Computed values

| Crystal | Symmetry | System | Method | Remark | Result |
|---|---|---|---|---|---|
| bixbyite indium oxide | - | Mg–Zr complex (Mg(In)–Zr(In)), charge 0, on the In site with 6 O at 2.18 Å and the In site with 6 O at 2.13 to 2.23 Å, atom: Mg with 6 O at 2.11 to 2.23 Å, part of the defect | HSE06 ΔSCF on r2SCAN geometries | such values missed their lab check, which had only other elements; the frozen core may make Mg's shifts 10 to 20% too large | Mg 2p core-level binding energy shift relative to substitutional Mg on the In site in charge state -1 0.50 eV |
| β-Ga2O3 | C2/m | Al on Ga's site next to Mg on Ga's site, charge -1, on the Ga site with 6 O at 1.94 to 2.08 Å, atom: Mg with 6 O at 1.98 to 2.15 Å, part of the defect | PBEsol ΔSCF on r2SCAN geometries | such values missed their lab check, which had only other elements; the frozen core may make Mg's shifts 10 to 20% too large | Mg 2p core-level binding energy shift relative to substitutional Mg on the Ga site in charge state -1 0.05 eV |
| rock-salt magnesium oxide | - | Ga–H complex (Ga(Mg)–H(i)), charge -2, atom: Mg with 1 H at 1.78 Å and 6 O at 2.13 to 2.24 Å, 1.8 Å from the defect | HSE06 ΔSCF on r2SCAN geometries | such values missed their lab check, which had only other elements; the frozen core may make Mg's shifts 10 to 20% too large | change in magnesium 2p binding energy from its perfect-crystal value -0.65 eV |